Calculated properties

Within r2SCAN, an In atom (bonded to 4 O; to 5 O without the defect; 3.44 Å from the defect) at interstitial H (charge -1; as a hydroxyl; nearest metals Zn at 2.7 Å, In at 2.7 Å, Ga at 3.0 Å, Ga at 3.1 Å and In at 3.2 Å) in low-density a-InGaZnO4 (ρ = 5.24 g/cm³) (remark: such values missed their lab check, which had only other elements; a learned potential made the glass; metals trap two of the electrons, and in HSE06 such forms are almost never as stable as charge +1; includes a lasting rearrangement of the glass) is found to have a quadrupole coupling C_Q of ¹¹⁵In of 266 MHz and a field-gradient asymmetry η of 0.87.

w-AlN:Sc with Sc at 25% of cation sites ((0001) film, equibiaxial strain -1%, one SQS realization, cell contents Al36Sc12N48) was studied in r2SCAN+rVV10, where its volume per cation site equals 22.21 Å³, its c/a ratio equals 1.583, its mean internal parameter u equals 0.3865 and its mean in-plane stress (positive if tensile) equals -3.6 GPa.

the reaction Ru(C6H6)(chd)(g) + 2 SiHCl3(g) → RuSi(s) + 2 C6H6(g) + SiCl4(g) + H2(g) + 2 HCl(g) (chd: 1,3-cyclohexadiene) was studied in ωB97M(2) with measured sublimation enthalpies and rev-vdW-DF2's formation energy of the solid (remark: the same calculation in ωB97M-V missed its lab check), where its reaction enthalpy at 298 K equals -0.22 eV.

Within HSE06 on r2SCAN+rVV10 geometries, I41/amd TiO2 (anatase) as a freestanding (112) slab 6 cation layers thick (each face losing 1 O per 29 Å² and gaining 2 Cl for every O lost) (remark: not checked against measurements; the k-mesh can miss a band edge) is found to have an ionisation energy (mean of both faces) of 8.63 eV, an electron affinity (mean of both faces) of 5.62 eV and a calculated band gap (counting any surface states) of 3.01 eV.

Within r2SCAN+rVV10, the etch step *NiF + *F → NiF2(g) (the Ni is an adatom, and takes F from the terrace) on NiAl(110) with a terrace F coverage of 9.7 nm⁻² (0.92 nm² slab cell) (remark: other bonds change too; the open-shell product is less sure) is found to have a zero-point correction to the reaction energy (to the separated products) of -0.02 eV.

gaseous Ru(CH3NC(CH3)NCH2)(Me-amd)(CO)2 (Me-amd: N,N'-dimethylacetamidinate) was studied in ωB97M-V//ωB97X-D3(BJ), where its ground-state spin multiplicity equals 2.

the product complex of the gas-phase ligand exchange Pt(MeCp)(CH3)3 + AlH3 → PtH(MeCp)(CH3)2 + AlH2(CH3) (multiplicity: singlet) was studied in ωB97X-D3(BJ), where its Pt-C distance (bond that the reaction breaks) equals 3.78 Å, its Pt-C Mayer bond order (bond that the reaction breaks) equals 0.00, its Al-H distance (bond that the reaction breaks) equals 2.04 Å, its Al-H Mayer bond order (bond that the reaction breaks) equals 0.18, its Pt-H distance (bond that the reaction forms) equals 1.56 Å and its Pt-H Mayer bond order (bond that the reaction forms) equals 0.70.

The etch step *AlF2 + *O + HF(g) + H2O(g) → *AlF2-F + *O-H + H2O(g) (HF splitting its H-F bond over AlF2 and O, with H2O as the proton's relay) on amorphous Al2O3 with 7.2 F per nm² (at a site with one Al that starts bonded to F at 1.65, F at 1.72, O at 1.79 and O at 1.82 Å, 1.11 nm² cell) was studied in HSE06-D3(BJ)//r2SCAN+rVV10 (remark: one patch of a glass that a learned potential made; one site of one small amorphous model; the surface is metastable, as it has a lower form), where its calculated gap of the thin slab with its surface states (before the step) equals 5.53 eV, its highest occupied level of the slab (before the step, relative to vacuum) equals -9.30 eV and its lowest unoccupied level of the slab (before the step, relative to vacuum) equals -3.77 eV.

Within CCSD(T)//ωB97X-D3(BJ), gaseous RuO2(OH)2 (name: dihydroxodioxoruthenium) (remark: not checked against measurements; a large triples correction) is found to have an anion vertical detachment energy of 2.44 eV.

CCCCC* dissociation to CCC* + C2* on Al3Ti(110)-Al was studied in RPBE//rev-vdW-DF2, where its activation barrier from the adsorbed reactant equals 1.06 eV.

Within r2SCAN+rVV10, SiMe3F adsorbed on bare Rh(111) (associative (non-dissociative) adsorption at 1.01 nm⁻²) is found to have a net Bader charge on the adsorbate of -0.03 e and a work function change on adsorption of -0.96 eV.

gaseous Ni(vtms)(CO)2 (name: dicarbonyl(vinyltrimethylsilane)nickel) was studied in ωB97M-V//ωB97X-D3(BJ) (remark: not checked against measurements; the double hybrid and the other functionals disagree), where its vertical ionization energy equals 7.66 eV and its adiabatic ionization energy equals 7.07 eV.

Within optB88-vdW//rev-vdW-DF2, CHNH_ads → HCN_ads + H_ads on silicon-terminated Mo3Si(110) (remark: the same calculation in rev-vdW-DF2 missed its lab check) is found to have an activation barrier from the adsorbed reactant of 1.38 eV.

Within ωB97X-D3(BJ), gaseous ZrCl4(CO)⁺ (doublet, cation of: carbonyltetrachlorozirconium) is found to have a Hirshfeld charge on the Zr atom of 0.68 e, a least positive Hirshfeld charge on one Cl atom of -0.05 e, a most positive Hirshfeld charge on one Cl atom of 0.10 e, a Hirshfeld charge on the carbonyl ligand of 0.26 e, a Hirshfeld spin population on the Zr atom of 0.00 and a lowest Hirshfeld spin population on one Cl atom of 0.00.

Within r2SCAN-D4//ωB97X-D3(BJ), the electron-induced gas-phase heterolysis of C2F5CH2OH to CF3CF2CH2⁺ and OH⁻ with rearrangement of the cation (parent molecule: 2,2,3,3,3-pentafluoro-1-propanol) (remark: not checked against measurements) is found to have a thermochemical threshold energy at 0 K of 10.24 eV.

Within r2SCAN+rVV10, the reaction Ru(tmm)(CO)3 → Ru(tmm)(CO)2* + CO* (Ru(tmm)(CO)3 = tricarbonyl(trimethylenemethane)ruthenium) at a full inhibitor layer of (dimethylamino)trimethylsilane (bound by SiMe3(NMe2) → SiC5H14N* + ½ H2; 2.0 per nm²), less one molecule per cell, on bare Mo(110) (1.54 nm² cell) (remark: not checked against measurements) is found to have a reaction energy (from the separated reactants to the adsorbed products) of -5.09 eV.

Within r2SCAN+rVV10, one NH3 molecule in porous organosilicate glass (SiCOH) with two methyl groups to three Si (modelled as Si27C18O45H54) (at one cell's bottleneck, centred 2.45 Å from the nearest atom of the undisturbed glass, closest contact H to H 2.29 Å) (remark: not checked against measurements; the glass is a bond-switching model; the top is approximate, as no saddle converged) is found to have a barrier to permeation (highest point of the easiest path through the glass, relative to the free gas) of -0.24 eV, a barrier to diffusion (highest point of the easiest path through the glass, relative to the lowest site) of 0.20 eV and a zero-point correction to the barrier to permeation of 0.05 eV.

Within PBE0-D3(BJ)/SMD//B3LYP-D4, the aqueous cleavage of the Sb-O bond of Sb(OH)2-OSb(OH)2 (a cluster model of the native oxide of a III-V compound of Sb) by OH⁻ (extra explicit waters: 3, etchant: 1 M, mechanism: associative) (remark: this method missed its lab check) is found to have a Gibbs energy barrier at 25 °C (largest rise from the reactants or any minimum reached first) of 22.2 kJ/mol and a log10 of the Eyring rate per bond in s⁻¹ (25 °C, 1 mol/L of etchant) of 8.9.

Within r2SCAN+rVV10, the reaction CH3* → CH2* + H* (decomposition of an adsorbed fragment; the group's H moves to a surface C atom that is two bonds from its site) at two neighbouring top atoms (C-CH3 and bare C) on otherwise hydrogen-covered 4H-SiC(000-1) (in-plane supercell area 0.98 nm²) is found to have a Bader charge of the reacting H atom at the transition state of 0.12 e.

gas-phase SiCl2⁺ production via e⁻ + SiCl2(OSiH3) → SiCl2⁺ + SiH3O + 2e⁻ was studied in r2SCAN-D4//ωB97X-D3(BJ) (remark: not checked against measurements), where its thermochemical threshold energy at 0 K equals 13.22 eV.

An In atom (bonded to 6 O; to 5 O without the defect; 2.90 Å from the defect) at interstitial H (charge +1; as a hydroxyl; nearest metals Zn at 2.3 Å, Zn at 2.4 Å, Ga at 2.5 Å, In at 2.9 Å and In at 2.9 Å) in non-crystalline In–Ga–Zn oxide with [In]:[Ga]:[Zn] = 2:1:3 was studied in LAK on r2SCAN geometries (remark: such values missed their lab check, which had only other elements; a learned potential made the glass), where its quadrupole coupling C_Q of ¹¹⁵In equals -407 MHz.

Within RPBE ΔSCF on r2SCAN+rVV10 geometries, an N atom (bonded to 2 C and Si, and to Si of the surface) of intact adsorbed SiH2(NMe2)2 on NiSi(010) (clean surface, Pnma indexing, b = shortest axis) (at a coverage of 0.89/nm²) (remark: not checked against measurements; the thin slab distorts; the surface is metastable, as it has a lower form) is found to have a core-level N 1s binding-energy shift (relative to N bonded to 2 C and Si in gaseous SiH2(NMe2)2, after adding the adsorbate-free surface's work function) of 0.54 eV.

The reaction Si-N + H2 → Si-H + H-N of one molecule with one Si-N bond in amorphous SiOCN with 11% H (modelled as Si40O40N18C10H14) (at one 1.75 Å bond picked for a low product, with the attacked Si bonded to 2 O and 2 N, and the leaving N to 3 Si at angles of 125° and 126° to the bond) was studied in r2SCAN on r2SCAN+rVV10 geometries (remark: the same calculation in r2SCAN+rVV10 missed its lab check on reaction energies; the glass is a bond-switching model), where its reaction energy (from the free gas and the empty glass, negative if favourable) equals -0.17 eV.

Within r2SCAN, cleavage on the (11-20) plane of Si3N4 [P63/m] (β-Si3N4-type structure, a cut that shares one atomic plane's atoms between the two sides, with N outermost on both sides) (remark: this cut was chosen for its relaxed work, and a flat one may break fewer bonds) is found to have a traction (at a rigid opening of 1.4 Å) of 27.6 GPa, a traction (at a rigid opening of 1.9 Å) of 10.7 GPa, a traction (at a rigid opening of 2.6 Å) of 2.97 GPa and a traction (at a rigid opening of 3.6 Å) of 0.52 GPa.